Simulation summary

With r2SCAN, we obtain for a two-dimensional crystal of trigonal ZrAsBr (space group P3m1, trigonal) (2 layers thick) (remark: doubtful) a directionally averaged hole effective mass (harmonic mean) of 1.047 m_0. With r2SCAN, we obtain for a neutral Ti vacancy (next to 3 C and 3 N) in Ti3CN2 (space group P-3m1) (24-atom cell) a near-Fermi-level density of states (DOS, window half-width ≈ 0.4 eV) of 0.230 states/eV per atom. Calculations on a neutral Ga interstitial in β-GaS (space group P63/mmc) (32-atom cell, Ga-rich) with r2SCAN+D3(BJ) (remark: doubtful: it includes the strain energy of another functional's geometry) yield a defect formation enthalpy ΔH$_{f}$ of 2.13 eV. With PBE, we obtain for an Al dopant on a Si site (AlSi) in cubic Si$_{4}$GeC$_{3}$ (space group P-43m, cubic) (substitution level 1/16) a near-Fermi-level density of states (DOS, window half-width ≈ 0.4 eV) of 0.192 states/eV per atom. With r2SCAN, we obtain for YGaAl2O6 (space group R3) an E$_{f}$ of -3.10 eV per atom. With r2SCAN, we obtain for tetragonal InGa$_{2}$Sb$_{3}$(100) surface (space group I-4m2, tetragonal) (slab thickness = 6.6 Å) an EA of 4.49 eV. Calculations on Ga4SbAs3 (space group P-43m) with PET-OMat-S (machine-learned potential) yield an E$_{f}$ of -0.26 eV per atom. Calculations on a two-dimensional crystal of 1T-SnS$_{2}$ (1 layer thick) with LDA (remark: doubtful: it includes the strain energy of another functional's geometry) yield an E$_{f}$ of -0.46 eV per atom. With r2SCAN, we obtain for trigonal Al$_{6}$P$_{2}$NAs$_{3}$ (space group P31m, trigonal) a crystal density of 3.298 g cm⁻³, an avg. NN distance r$_{NN}$ of 2.199 angstrom, a unit-cell parameter a of 6.574 angstrom, a c-axis lattice parameter of 6.225 angstrom, a mean P–neighbor distance (4 nearest neighbors) of 2.424 angstrom and a mean N–neighbor distance (4 nearest neighbors) of 1.968 angstrom. Calculations on a Cd dopant on a Ga site (CdGa) in GaSb (Cd doping level: 25%) with HSE06 (remark: doubtful) yield a net spin magnetic moment per cell of 0.250 μ_B and a largest atomic spin magnetic moment of 0.030 μ_B. With PBEsol, we obtain for Mo$_{2}$GaC MAX phase (with -0.75% equibiaxial strain parallel to (0001) in the ordered crystal's frame) a near-Fermi-level density of states (DOS, window half-width ≈ 0.4 eV) of 0.575 states/eV per atom. Calculations on a neutral vacant N site (VN) in a sheet of AlN (32-atom host supercell) with HSE06+D3(BJ) yield a calculated energy of the lowest unoccupied state relative to the highest occupied state of 0.603 eV, a net spin magnetic moment per cell of 1 μ_B and a largest atomic spin magnetic moment of 0.027 μ_B.